Calculated properties

crystal, space group, case, theory, remark, result, measured
ScRuIn5, P4/mmm, -, PET-OMat-S (machine-learned potential), -, volume 22.4 Å³/atom, -
Fe5Pd, P-3m1, -, EAM (force field), -, elastic constant C44 37.34 GPa; Poisson's ratio (Hill average) 0.349; longitudinal speed of sound in a polycrystal 4.519 km/s; transverse speed of sound in a polycrystal 2.177 km/s; elastic Debye temperature 314.1 K, -
BiOI, -, "sheet, +1.5% biaxial strain in its plane", WC, -, hole mass (harmonic mean over directions) 0.518 m_e, -
rhombohedral Hf2N4Sc3, #166, "ε_[0001] = +0.5%, uniaxial", PBEsol, -, "density of states within about 0.2 eV of the Fermi level 0.320 states/eV per atom; energy relative to the unstrained cell 0.306 meV/atom; uniaxial stress, positive in tension 1.441 GPa", -
tetragonal Hg2SiTe4, #121, -, vdW-DF2, doubtful, hole mass (harmonic mean over directions) 0.399 m_e, -
FrK2NbO4, I-42m, +3% shear strain between [110] and [001], r2SCAN, -, hole mass (harmonic mean over directions) 2.917 m_e; energy relative to the unstrained cell 0.663 meV/atom; shear stress 0.338 GPa, -
trigonal ordered Hf0.5Zr0.5NiAuAl, #156, -, PBEsol, -, density of states within about 0.2 eV of the Fermi level 0.487 states/eV per atom, -
monoclinic ordered Sn0.25Ge0.75Se0.75Te0.25, #6, [010]–[100] shear strain: +1.12%, LDA, -, energy relative to the unstrained cell 0.396 meV/atom; shear stress 0.476 GPa, -
C6H12N2PdS4, P-1, -2% biaxial strain in the (100) plane, r2SCAN+rVV10, -, "hole mass (harmonic mean over directions) 2.405 m_e; energy relative to the unstrained cell 0.625 meV/atom; mean in-plane stress, positive in tension -0.426 GPa", -
Ti2VSn, Cmcm, -, MACE-MPA-0 (machine-learned potential), -, shear modulus (Hill average) 48.36 GPa; Young's modulus (Hill average) 127.1 GPa; Poisson's ratio (Hill average) 0.314; longitudinal speed of sound in a polycrystal 5.229 km/s; transverse speed of sound in a polycrystal 2.725 km/s; elastic Debye temperature 353.6 K, -
trigonal Bi4Se7Si, #164, -, rVV10, -, lowest optical phonon at the zone centre (negative if imaginary) -85.07 cm⁻¹, -
cubic Kr, #225, at 8 GPa, r2SCAN+D3(BJ), -, calculated band gap 8.70 eV, "Kr (solid, Fm-3m) at ambient pressure: band gap 11.7 eV (from Wannier series limit, n=2 and 3 lines, optical exciton series)"
Y5Ge3, P63/mcm, at 3 GPa, PBEsol, -, density of states within about 0.4 eV of the Fermi level 0.634 states/eV per atom, -
VCrMnGe, F-43m, -, PBEsol+DMFT, -, largest lasting moment of a d shell in the paramagnet 0.805 μB; largest instantaneous moment of a d shell 2.134 μB; mass enhancement of the quasiparticles 1.803, -
orthorhombic FO2Pd, #20, +3% equibiaxial strain in (010), r2SCAN, -, "density of states within about 0.2 eV of the Fermi level 0.494 states/eV per atom; energy relative to the unstrained cell 9.321 meV/atom; mean in-plane stress, positive in tension 3.833 GPa", -
tetragonal Ni2Si2V, #139, -, WC, -, density of states within about 0.2 eV of the Fermi level 0.477 states/eV per atom; spin polarisation near the Fermi level -27.81 %; largest spin moment on one atom 0.924 μB, -
Al2TaC2, Immm, at 3 GPa, PBEsol, -, volume 11.6 Å³/atom, -
Nb4W2Ta3, P-3m1, -, PBEsol, -, volume 17.0 Å³/atom, -
trigonal MoNb2Se4Te2, #156, -, rev-vdW-DF2, -, density of states within about 0.2 eV of the Fermi level 0.835 states/eV per atom, -
monoclinic O4PtTi, #12, -, HSE06+D3(BJ), doubtful: it includes the strain energy of another functional's geometry, energy relative to the Imm2 structure 185.0 meV/atom, -
orthorhombic NiP3Si2, #44, "ε_[001] = -3%, uniaxial", r2SCAN, -, volume 16.9 Å³/atom, -
rhombohedral Au4BaSb2, #166, -, PET-MAD-S 1.6 (machine-learned potential), -, elastic constant C11 88.16 GPa; elastic constant C12 79.29 GPa; elastic constant C13 41.72 GPa; elastic constant C33 75.32 GPa; elastic constant C44 -5.84 GPa, -
trigonal Cl7Nb3Te, #156, -, rev-vdW-DF2, -, formation energy -1.38 eV/atom, -
rhombohedral BeMg3S2Se2, #160, -2.25% equibiaxial strain in (10-10), TASK, -, calculated smallest direct gap 4.684 eV, -